Simulation summary

Task: estimate the DFT (r2SCAN) result for Au6 Mg2 Pd1 (C2/m, monoclinic).
Answer: states at the Fermi level per eV per atom of its element (Pd 4d) 0.26 and states at the Fermi level per eV per atom of its element (Au 5d) 0.077

Task: estimate the DFT (r2SCAN) result for Ca1 O6 Ra2 Re1 (Fm-3m, cubic).
Answer: plasma frequency 1.29 eV, rms Fermi velocity 1.69 ×10⁵ m/s, resistivity times mean free path 57.6 ×10⁻¹⁶ Ω m² and spin polarisation of current 100 %

Task: estimate the r²SCAN+U result for Br6 Cl1 Cs2 U1 (R-3, rhombohedral).
Answer: electron density of states mass 6.5 m_e, effective density of conduction states at 300 K 4.1e+20 per cm³, distance to the next conduction band of its spin 0.00 eV, distance to the conduction bottom of the other spin 0.73 eV, hole mass 13 m_e and hole density of states mass 8.5 m_e

Q: What does DFT (r2SCAN) give for ordered Cu3Ge0.5Si0.5 (P4/mmm, tetragonal)?
A: The interband ε2 (0.5 eV) is 23, the interband ε2 (0.75 eV) is 20, the interband ε2 (1 eV) is 28, the interband ε2 (1.25 eV) is 31, the interband ε2 (1.5 eV) is 21 and the interband ε2 (2 eV) is 5.4.

Task: estimate the DFT (r2SCAN) result for Ir3 Y1 Zn2 (P6/mmm, hexagonal).
Answer: width of hyperbolic range 0.00 eV and mean interband ε2 from 800 to 2500 nm 49

Task: estimate the r²SCAN+rVV10 result for Hg1 K1 O1 Rb1 (Imm2, orthorhombic).
Answer: formation energy -0.83 eV per atom

Task: estimate the r²SCAN+U shifted to the HSE06 gap result for Co1 O4 Rh1 Zn1 (Imma, orthorhombic).
Answer: refractive index at 589 nm (along a) 2.51, refractive index at 589 nm (along b) 2.55 and refractive index at 589 nm (along c) 2.55

Task: estimate the r²SCAN+rVV10 result for Cu1 P1 Se5 Ti1 (P-1, triclinic).
Answer: energy above hull 0.0 meV/atom, cohesive energy 3.86 eV/atom and density 4.67 g/cm³